Q: What does a mean-field microkinetic model on rev-vdW-DF2 (worse than guessing on published processes) give for thermal ALD of NiAl on Al-terminated NiAl(100) from NiCp(NO), then Al(CH3)2Cl, then H2 (doses: 10 Pa for 2 s then 100 Pa for 10 s then 100 Pa for 10 s, with 5 s purges) (remark: this model missed its lab check; growth from the precursor alone may be false; the precursor already loosens a ligand as it lands; the model has no sink for the precursor's carbon, so any that stays limits growth; saturation is unsure, as dense layers rebuild the surface; no growth of NiAl, with solid AlN favoured; that may be false, as this functional puts deposition too far uphill)?
A: The net Al GPC at 100 °C is 0.00 atoms/nm² and the net Ni GPC at 100 °C is 0.00 atoms/nm².

Q: What does a mean-field microkinetic model on rev-vdW-DF2 (worse than guessing on published processes) give for thermal ALD of CuAl2 on Al-terminated θ-CuAl2(001) from Cu(hfac)(cod), then Al(N(CH3)2)3, then H2 (doses: 10 Pa for 2 s then 100 Pa for 10 s then 100 Pa for 10 s, with 5 s purges, cod: 1,5-cyclooctadiene, hfac: hexafluoroacetylacetonate) (remark: this model missed its lab check; the precursor already loosens a ligand as it lands; the model has no sink for the precursor's carbon, so any that stays limits growth; saturation is unsure, as dense layers rebuild the surface; no growth of CuAl2, with solid Al2O3 favoured; that may be false, as this functional puts deposition too far uphill)?
A: The net Al GPC at 400 °C is 0.045 atoms/nm² and the net Cu GPC at 400 °C is 0.029 atoms/nm².